First-principles data

Crystal, Space group, Case, Method, Result
TaRuFe4, #216, -, MACE-MPA-0 (machine-learned potential), atomic volume 13 Å³/atom
CaMnSiCO6, #146, -, PET-OMat-S (machine-learned potential), Voigt–Reuss–Hill shear modulus 25.60 GPa; Hill-averaged Young's modulus 69.11 GPa; highest phonon frequency at q = 0 for the cell used in the calculation 1334 cm^-1; enthalpy of mixing ΔH_mix from the R-3 end members CaMnC2O6 and CaMnSi2O6 30.97 meV atom⁻¹; νH 0.350; longitudinal sound speed in the polycrystalline material 6.018 km s⁻¹
Nb2RuMo2, #139, -, HSE, DOS within ~0.2 eV of EF 0.511 states/eV per atom
HfSnTe4, #82, -, LMBJ, harmonic average of the effective mass of holes over crystal directions 0.610 mₑ
InGa2AlP4, #111, -0.5% (001) biaxial strain, DFT-LDA, theoretical Eg^dir 1.328 eV
RuPt2, #164, -, DFT-LDA, formation energy 0.0 eV per atom
Cd2SeTe, #25, -, Stillinger-Weber (force field), atomic volume 31 Å³/atom
InGaBP3, #8, -, PET-OMat-S (machine-learned potential), atomic volume 19 Å³/atom
CsCl2, #12, -, r²SCAN, formation energy -1.6 eV per atom
Ga5NAs4, #119, -, GW (G₀W₀@r2SCAN), theoretical electronic band gap 0.8 eV
ZrSiC2, #186, -, PBEsol on HSE06 bands + SOC, basal-plane hole mobility at 300 K 149.8 cm² V⁻¹ s⁻¹; hole mobility parallel to c at T = 300 K 231.8 cm² V⁻¹ s⁻¹; hole mobility at 300 K averaged over directions in the strained plane 149.8 cm² V⁻¹ s⁻¹; hole mobility perpendicular to the strained plane at 300 K 231.8 cm² V⁻¹ s⁻¹
CsCdSb, #194, -, GGA-PBEsol, second-order elastic constant C44 10.27 GPa; νH 0.241; longitudinal sound speed in the polycrystalline material 2.846 km s⁻¹; shear sound speed (polycrystalline) 1.662 km s⁻¹; elastic Debye temperature θD 161.6 K